First-principles data

Calculations on [VO2(C6H5O2)(OH)]- in aqueous media (tetrahedral, singlet, ligand bound by 1 phenolic O, protonated at phenolic O; ligand, in any protonation state: catecholate) with B3LYP-D4/C-PCM with 12 explicit outer waters yield a mean bond length from V to the ligand's phenolic O of 1.814 Å, a d_avg(V=O) of 1.638 Å, a mean vanadium–oxygen distance for coordinated OH⁻ of 1.803 Å, a number of H-bonds donated by the solute to the outer waters of 2 and a hydrogen-bond number NHB (donor: outer waters, acceptor: solute) of 5.